Simulation summary

Calculations on the reaction RhCp(CO)2* + O* → Rh(CO)2* + cyclo[CH(O)CHCHCHCH]* on Rh(211) precovered with 7.9 O per nm² (lateral cell area: 1.78 nm²) with rev-vdW-DF2 (remark: this method missed its lab check on clean surfaces' barriers; the layer rearranges into a higher form than its reference, and a lower one may exist; the clean surface's cell may differ in width) yield a transition-state destabilisation relative to the clean surface, both energies referenced to the gas (positive = less stable) of 3.09 eV.
With RPBE//rev-vdW-DF2, we obtain for the reaction N2H4* → 2 NH2* on Ru(0001) precovered with 1.9 chd per nm² (1.59 nm² cell, chd: 1,3-cyclohexadiene) (remark: the clean surface's cell may differ in width) a transition-state destabilisation relative to the clean surface, both energies referenced to the gas (positive = less stable) of 0.54 eV.
Calculations on the reaction MoO2(acac)2* → MoO2(acac)* + acac* on Mo(110) precovered with 14.3 Zn per nm² (1.75 nm² cell, acac: acetylacetonate) with RPBE//rev-vdW-DF2 (remark: DFT didn't follow the whole path; it binds differently on the clean surface) yield a transition-state destabilisation relative to the clean surface, both energies referenced to the gas (positive = less stable) of 3.87 eV.
Calculations on the cleavage of SiH₂I₂* into SiHI₂* and H* on the (100) face of Co/Si-terminated CoSi predosed with 3.2 Me-amd per square nanometre (1.56 nm² cell, Me-amd: N,N'-dimethylacetamidinate) with r2SCAN+rVV10//rev-vdW-DF2 (remark: the same calculation in rev-vdW-DF2 missed its lab check on clean surfaces' barriers; the layer has a lower arrangement that the search missed; the barrier may be too low, as DFT didn't follow the whole path; the slab's lower magnetic state isn't used; it binds differently on the clean surface; the clean surface's cell may differ in width; the clean surface's value is doubtful) yield a transition-state destabilisation relative to the clean surface, both energies referenced to the gas (positive = less stable) of 1.67 eV.